Within MACE-MPA-0 (machine-learned potential), LaFeMnSi$_{2}$ [I-4m2] is found to have a V/N of 16.8 Å^3/atom.
Within hybrid DFT (HSE06), Mg5S4Se [R3m] is found to have a calculated minimum direct band gap of 3.727 eV.